Compound	System	Method	Remark	Result
methylated silica glass (SiCOH) with three Si atoms for every two methyl groups (simulation cell Si27C18O45H54)	reaction Si-O + HCl → Si-Cl + H-O of one molecule with one Si-O bond, mean over 3 typical bonds	rev-vdW-DF2 on r2SCAN+rVV10 geometries	the same calculation in r2SCAN+rVV10 missed its lab check on reaction energies; the glass is a bond-switching model	energy change on reaction, starting from the free gas and the gas-free glass (negative when favoured) 0.49 eV
the reaction cyclo[C(CHCH2)CHCHCHCH]* → cyclo[C(CHCH)CHCHCHCH]* + H* on Al-terminated RuAl(100)	-	optB88-vdW//rev-vdW-DF2	not checked against measurements	reaction energy with each species adsorbed separately 0.63 eV
amorphous WO3 with 4.1 OH per nm² (a model of tungsten's native oxide), carrying the product of O-H* + Ru(EtCp)2 → O-Ru(EtCp)* + EtCpH	reaction Ru(EtCp)* + H2 → RuH* + EtCpH, 1.46 nm² cell	r2SCAN+rVV10	not checked against measurements; a structure isn't fully relaxed; one patch of a glass that a learned potential made; the reference surface relaxed to a lower form	ΔEr for forming the adsorbed products from the non-interacting reactants 1.34 eV; desorption energy of the gaseous by-product 1.61 eV
step in which adsorbed Ir(CH2CHCH2)(CO)3 and adsorbed O react to give adsorbed Ir(CO)3 and adsorbed CH2CH(CH2)O on Ir(111)	-	RPBE//rev-vdW-DF2	this method puts whole depositions too far uphill; a bond is so stretched that an adsorbate may be little more than its pieces; a ligand is bound by another atom than usual	reaction energy with each species adsorbed separately -0.35 eV
the reaction SiCl2F2* → SiCl2F* + F* on Si/Ti-terminated C54-TiSi2(131) (axes a < b < c)	-	r2SCAN+rVV10//rev-vdW-DF2	not checked against measurements	reaction energy with each species adsorbed separately -1.79 eV
the reaction Al(CH3)3* + IrF6* → Al(CH3)3F* + IrF5* on Al/Ir-terminated IrAl(110)	-	RPBE//rev-vdW-DF2	this method puts whole depositions too far uphill; a bond is so stretched that an adsorbate may be little more than its pieces; the surface itself rearranges	reaction energy with each species adsorbed separately -2.81 eV
reaction Ta((CH3)3CN)(N(CH3)2)(NH2)* → Ta((CH3)3CN)(N(CH3)2)* + NH2* on N-terminated ε-TaN(10-11)	-	optB88-vdW//rev-vdW-DF2	this method puts whole depositions too far uphill	reaction energy with each species adsorbed separately -0.27 eV
reaction CoCp(CO)* → Co(CO)* + (Cp)* on Al/Co-terminated CoAl(110)	-	r2SCAN+rVV10//rev-vdW-DF2	this method puts whole depositions too far uphill; the energy of spin polarization is rev-vdW-DF2's; the slab's lower magnetic state isn't used	reaction energy with each species adsorbed separately 1.14 eV